## reaction Rh(MeCp)(chd)* → Rh(cyclo[C(CH2)CHCHCHCH])(chd)* + H* on Rh(100), chd: 1,3-cyclohexadiene
RPBE//rev-vdW-DF2 results
remark: this method puts whole depositions too far uphill; an adsorbed state has a lower form, perhaps behind a barrier; an adsorbate's ring lies on the surface, and has nearly left its metal
reaction energy (each species adsorbed separately): -1.87 eV

## O atom transfer from adsorbed HCO to the Al-terminated Ni2Al3(10-11) surface, leaving CH*
RPBE//rev-vdW-DF2 results
remark: not checked against measurements
reaction energy (each species adsorbed separately): -2.02 eV